Computed values

According to r²SCAN+rVV10, orthorhombic Cs₆H₄S in Cmcm has a nearest neighbours (Cs–H) of 3.01 Å and a nearest neighbours (Cs–S) of 3.33 Å. According to r²SCAN+U+rVV10, Bi2FeF8 in C2/m has a nearest neighbours (Fe–F) of 2.07 Å and a nearest neighbours (Bi–F) of 2.24 Å. At the DFT-r2SCAN level, tetragonal InPd₇As₂ in I4/mmm shows a nearest neighbours (Pd–As) of 2.48 Å and a nearest neighbours (Pd–In) of 2.85 Å. According to DFT-r2SCAN, monoclinic CuScSi₃ in P2/m has a nearest neighbours (Cu–Si) of 2.23 Å and a nearest neighbours (Sc–Si) of 2.89 Å.